CsAuBr2Cl (space group Cm), pressure: 2 GPa; DFT (PBE); volume: 31.8 Å³ per atom